Calculated properties

[PET-OMAD-S+D3(BJ) (machine-learned potential)] Si2SeS3 (space group C2): bulk modulus = 30 GPa
[MACE-MPA-0+D3(BJ) (machine-learned potential)] C6N6O3 (space group No. 176): bulk modulus = 16 GPa
[MACE-MPA-0+D3(BJ) (machine-learned potential)] HfPt2O6 (space group No. 162): bulk modulus = 200 GPa
[PBEsol] GaB3P2Sb2 (space group No. 35): bulk modulus = 107 GPa
[PET-MAD-S 1.6 (machine-learned potential)] Ba2OPo (space group No. 129): bulk modulus = 39 GPa
[MACE-MPA-0 (machine-learned potential)] KYRuH6 (space group No. 216): bulk modulus = 61 GPa
[PBEsol] HfZr2VN4 (space group No. 187): bulk modulus = 275 GPa
[SevenNet-l3i5 (machine-learned potential)] Sc2Bi3Sb3S12 (space group No. 146): bulk modulus = 33 GPa
[PBEsol] Zr4PtCu (space group No. 65): bulk modulus = 135 GPa
[rVV10] ZrMoS4 (space group No. 59): bulk modulus = 50 GPa
[PBEsol] Ba4Ag (space group No. 221): bulk modulus = 14 GPa
[rVV10] SnZrS2Te2 (space group No. 8): bulk modulus = 28 GPa
[PBEsol] Li2SnGeSe2S2 (space group No. 8): bulk modulus = 27 GPa
[PBEsol] CdHg3SeTe3 (space group R3m): bulk modulus = 43 GPa
[PET-MAD-S 1.6 (machine-learned potential)] InAlBP3 (space group Cm): bulk modulus = 92 GPa
[PBEsol] TaMoPt2 (space group No. 47): bulk modulus = 287 GPa
[PBEsol] CaAg2Te2 (space group No. 164): bulk modulus = 50 GPa
[PBEsol] CoNiSn4 (space group R-3m): bulk modulus = 102 GPa
[SevenNet-l3i5+D3(BJ) (machine-learned potential)] Rb3Ag2I5 (space group Immm): bulk modulus = 16 GPa
[PBEsol] CaLaZnSbO6 (space group Cm): bulk modulus = 144 GPa
[PET-OMat-S (machine-learned potential)] LiYSSe (space group No. 160): bulk modulus = 43 GPa
[MACE-MPA-0 (machine-learned potential)] Mn2Hg2SeTe3 (space group No. 156) (remark: not the ground state): bulk modulus = 39 GPa
[rVV10] La2YF3Br6 (space group C2/m): bulk modulus = 23 GPa
[PBEsol] K2BiO3F (space group I4mm): bulk modulus = 57 GPa